Calculated properties

With vdW-DF-cx, we obtain for FePtAl (P63/mmc) a magnetic moment per atom of 0.88 Bohr magnetons per atom.
With r2SCAN, we obtain for Mn3Si (Pm-3n) (at 6 GPa) a magnetic moment per atom of 1.19 Bohr magnetons per atom.
With r2SCAN, we obtain for Cu2Ni3 (R-3m) a magnetic moment per atom of 0.40 Bohr magnetons per atom.
With PBEsol, we obtain for IrRhMnHf (P-42m) a magnetic moment per atom of 1.17 Bohr magnetons per atom.
With EV93, we obtain for Pd9CoMn2 (I4/mmm) (I4/mmm order with 67% unlike pairs) a magnetic moment per atom of 1.03 Bohr magnetons per atom.
With LDA, we obtain for GaPu (P4/mmm) (remark: not the ground state) a magnetic moment per atom of 2.48 Bohr magnetons per atom.
With AM05, we obtain for Co2Fe2Mn (Fmm2) a magnetic moment per atom of 1.92 Bohr magnetons per atom.
With PBEsol+SOC, we obtain for Co3LiC (Pm-3m) a magnetic moment per atom of 0.40 Bohr magnetons per atom.
Calculations on Pt4FeNi3 (P4/mmm) with HISS yield a magnetic moment per atom of 1.09 Bohr magnetons per atom.
With r2SCAN+rVV10, we obtain for CsCl-type CoSi (-4.5% biaxial strain in the (001) plane, other dimensions held) a magnetic moment per atom of 0.33 Bohr magnetons per atom.
With r2SCAN, we obtain for Hf2NbCr3N6 (P3m1) (at 7.5 GPa) a magnetic moment per atom of 0.61 Bohr magnetons per atom.
With HSE12, we obtain for Fe6IrGa (R-3m) a magnetic moment per atom of 2.40 Bohr magnetons per atom.
Calculations on EuNi5 (P6/mmm) with PBEsol yield a magnetic moment per atom of 0.78 Bohr magnetons per atom.
Calculations on Zn2CuP2O8 (P-1) (-3.6% biaxial strain in the (100) plane) with GAM yield a magnetic moment per atom of 0.08 Bohr magnetons per atom.
Calculations on Cr5Fe (Cmmm) with r2SCAN (remark: doubtful: two programs disagree under PBEsol) yield a magnetic moment per atom of 0.34 Bohr magnetons per atom.
With PBEsol+SOC, we obtain for Ni3PtCo2 (P3m1) (-1.2% biaxial strain in the (0001) plane) a magnetic moment per atom of 0.93 Bohr magnetons per atom.